Calculated properties

When trigonal BaSi₂ is calculated with anisotropic Eliashberg theory in PBEsol, the Tc obtained by solving the anisotropic Eliashberg equations is 0.4 K. Experiment gives BaSi2 (P-3m1) a superconducting temperature of 6.8 K (EuGe2 type, high-pressure-synthesised form).

We ran anisotropic Eliashberg theory in PBEsol on Chevrel phase CaMo₆S₈ and found that its Tc obtained by solving the anisotropic Eliashberg equations is 10.5 K. As measured, it has a superconducting temperature of 8 K (Chevrel phase).

When V₄CP₃ (P6₃/mmc) is calculated with anisotropic Eliashberg theory in PBEsol, the Tc obtained by solving the anisotropic Eliashberg equations is 0.0 K.

We ran anisotropic Eliashberg theory in PBEsol on Ca₂YTe₃ (P4/nmm) and found that its Tc obtained by solving the anisotropic Eliashberg equations is 1.5 K.

We ran anisotropic Eliashberg theory in PBEsol on NaBi₃ (Pm3̄m) and found that its Tc obtained by solving the anisotropic Eliashberg equations is 7.1 K.

When TiMo₄N₃ (P2₁/m) is calculated with anisotropic Eliashberg theory in PBEsol, the Tc obtained by solving the anisotropic Eliashberg equations is 9.5 K.

When LiC5 (Cmmm) is calculated with anisotropic Eliashberg theory in PBEsol, the Tc obtained by solving the anisotropic Eliashberg equations is 0.5 K.

We ran anisotropic Eliashberg theory in PBEsol on Zr₆ON₂ (Pnnm) and found that its Tc obtained by solving the anisotropic Eliashberg equations is 3.2 K.